Calculated properties

We ran DFT (r2SCAN) on an isolated [001] wire in vacuum, 0.98 nm in diameter, of Cu3Al (Pmmn) (stoichiometry Al7Cu21, 28 atoms per cell along the wire, b longer than a) and found that its mean bond-length relaxation (d_relaxed − d_ideal)/d_ideal from the ideal cut is -1.2 % and its largest center-to-center distance between atoms across the nanowire is 8.9 Å.

When an isolated [2-1-10] wire in vacuum, 0.98 nm in diameter, of Pt2Al3 (P-3m1) (modeled as a periodic Al12Pt8 cell of 20 atoms) is calculated with DFT (r2SCAN) (remark: partly reconstructed from the ideal cut), the mean bond-length relaxation (d_relaxed − d_ideal)/d_ideal from the ideal cut is -0.7 % and the largest center-to-center distance between atoms across the nanowire is 9.7 Å.

When a free-standing 2 nm diameter [110] nanowire of MoSi2 (I4/mmm) (106 atoms per repeat, as Mo36Si70) is calculated with DFT (r2SCAN) (remark: magnetic here, unlike the bulk, perhaps spuriously), the mean bond-length relaxation (d_relaxed − d_ideal)/d_ideal from the ideal cut is -0.7 % and the largest center-to-center distance between atoms across the nanowire is 19.5 Å.

We ran DFT (r2SCAN) on an isolated [111] wire in vacuum, 0.61 nm in diameter, of hafnium nitride (HfN) (Fm-3m) (modeled as a periodic Hf10N10 cell of 20 atoms) (remark: partly reconstructed from the ideal cut; magnetic here, unlike the bulk, perhaps spuriously) and found that its mean bond-length relaxation (d_relaxed − d_ideal)/d_ideal from the ideal cut is -1.9 % and its largest center-to-center distance between atoms across the nanowire is 5.0 Å.

We ran DFT (r2SCAN) on an isolated [2-1-10] wire in vacuum, 0.43 nm in diameter, of Al3Ir (P63/mmc) (modeled as a periodic Al3Ir cell of 4 atoms) (remark: magnetic here, unlike the bulk, perhaps spuriously) and found that its mean bond-length relaxation (d_relaxed − d_ideal)/d_ideal from the ideal cut is -3.8 % and its largest center-to-center distance between atoms across the nanowire is 2.6 Å.

When a free-standing 1.51 nm diameter [001] nanowire of NiSi (Pnma) (84 atoms per repeat, as Ni42Si42) is calculated with DFT (r2SCAN) (remark: partly reconstructed from the ideal cut), the mean bond-length relaxation (d_relaxed − d_ideal)/d_ideal from the ideal cut is 0.4 % and the largest center-to-center distance between atoms across the nanowire is 14.2 Å.